DFT results

fluorite CaF2, H in an interstitial position (H_i) | HSE06 | most positive stable charge state: 1 e | lowest stable defect charge state: -1 e
ScAl7N8 (Cm), Ge on Al's site, an ordered alloy, on the 2a site with 4 N neighbours at a mean 1.91 Å | HSE06 (remark: a further charge may be stable; this method missed its lab check) | most positive stable charge state: 1 e